Calculated properties

- an extra Co atom in hydrogenated amorphous silicon nitride (SiN:H) with 20% H, mean over cells' lowest sites: r²SCAN (remark: not checked against measurements; the glass is a bond-switching model) (+1/0) level relative to the valence band maximum 2.01 eV, (0/-1) level relative to the valence band maximum 2.15 eV
- GaN, Ce dopant on a Ga site (Ce(Ga)): DD-RSH-CAM (remark: less sure for a partly filled d or f shell; not checked against measurements) (+1/0) level relative to the valence band maximum 2.54 eV, (+1/0) level's depth below the conduction band minimum 1.09 eV
- added Tl atom in a-SiN:H (H content 20 at.%), average of the lowest-energy sites of the cells: PBEsol on r²SCAN geometries (remark: not checked against measurements; the glass is a bond-switching model; the guest binds to a flaw of the glass in some cells) (+3/+1) level relative to the valence band maximum 0.29 eV, (+1/0) level relative to the valence band maximum 2.67 eV
- AlN, Hf dopant on an Al site (Hf(Al)): HSE (remark: spin-orbit coupling matters here, and is left out; less sure for a partly filled d or f shell; a lower state may be missing; the host's gap may be too narrow; this method missed its lab check) (+1/0) level relative to the valence band maximum 4.94 eV, (+1/0) level's depth below the conduction band minimum 0.66 eV
- YAG (Y3Al5O12) [Ia-3d], Ta on Al's site, on the 16a site with 6 O neighbours at a mean 1.92 Å: DD-RSH-CAM (remark: spin-orbit coupling matters here, and is left out; less sure for a partly filled d or f shell; the host's gap may be too wide) (+2/+1) level relative to the valence band maximum 5.71 eV, (+2/+1) level's depth below the conduction band minimum 2.38 eV, (+1/0) level relative to the valence band maximum 6.71 eV, (+1/0) level's depth below the conduction band minimum 1.38 eV
- beta-N4Si3 [P63/m], Ag dopant on a Si site (Ag(Si)), total spin moment of 2 μB in the -1 charge state and 1 μB in the -2 charge state: DD-r²SCAN (-1/-2) level relative to the valence band maximum 2.39 eV, (-1/-2) level's depth below the conduction band minimum 4.56 eV
- interstitial O in amorphous InGaZnO4 (cooled at 270 K/ps), at a site where it rests at charge 0 as a peroxide ion, with O bonded to Zn at 1.91 Å, Zn at 1.98 Å, and O bonded to Ga at 1.91 Å, Zn at 2.16 Å: r²SCAN (remark: a learned potential made the glass; not checked against measurements, and a related check on crystals missed; one site in one model) (0/-2) level relative to the valence band maximum 0.59 eV
- S-substitutional Cl in freestanding ML GaS: HSE (remark: such values missed their lab check) (+1/0) level relative to the valence band maximum 2.17 eV, (+1/0) level's depth below the conduction band minimum 1.07 eV, (+1/0) transition level referenced to vacuum -4.61 eV, (0/-1) level relative to the valence band maximum 2.39 eV, (0/-1) level's depth below the conduction band minimum 0.84 eV, (0/-1) transition level referenced to vacuum -4.38 eV